Calculated properties

H2O adsorbed on a full inhibitor layer of hexafluoroacetylacetone (enol) (bound by Hhfac + NH2* → C5HO2F6* + NH3; 1.7 per nm²) on NH2/NH-terminated amorphous Si3N4 (4.3 NH2/nm², 4.3 NH/nm²) (cell footprint 1.16 nm²) was studied in r²SCAN+rVV10 (remark: one patch of a glass that a learned potential made; the slab has a lower form), where its nearest-neighbour distance from the molecule's H to surface N equals 2.25 Å, its nearest-neighbour distance from the molecule's O to surface H equals 2.20 Å and its net Bader charge of the adsorbed molecule equals -0.01 e.